Calculated properties

compound; system; functional; remark; mean phonon-defect scattering rate (2 THz) [ns⁻¹]; mean phonon-defect scattering rate (3 THz) [ns⁻¹]; mean phonon-defect scattering rate (4 THz) [ns⁻¹]; mean phonon-defect scattering rate (6 THz) [ns⁻¹]; mean phonon-defect scattering rate (8 THz) [ns⁻¹]; mean phonon-defect scattering rate (12 THz) [ns⁻¹]
β-SiC; Si-site Mn, q = +1, S = 2/2, without phonon–carrier scattering, n_def = 1×10²⁰ cm⁻³; HSE06 (partly with r2SCAN force constants) + T-matrix and Boltzmann transport; "the same calculation in r2SCAN missed its lab check on dopants that give free carriers; the defect's scattering is probably a little low; leaves out scattering by the defect's spin or reorientation; from a small supercell, whose images affect the defect strongly"; 0.15; 0.88; 3.8; 110; 120; 71